* YRh<sub>2</sub>GaPb in P4/nmm: AM05 density of states within about 0.2 eV of the Fermi level 0.637 states/eV per atom
* LaNi<sub>4</sub>In in Cmmm: r2SCAN reflectance at 589 nm 63.55 %, refractive index at 589 nm 2.296, extinction coefficient at 589 nm 3.786, refractive index at 193 nm 1.133, extinction coefficient at 193 nm 1.596
* Ga<sub>2</sub>GeN in P6<sub>3</sub>/mmc, at 6 gigapascals: rSCAN density of states within about 0.2 eV of the Fermi level 0.296 states/eV per atom
* Cu<sub>2</sub>ZnVS<sub>4</sub> in I-4: PBEsol density of states within about 0.2 eV of the Fermi level 0.345 states/eV per atom, spin polarisation near the Fermi level 99.86 %, largest spin moment on one atom 1.072 μB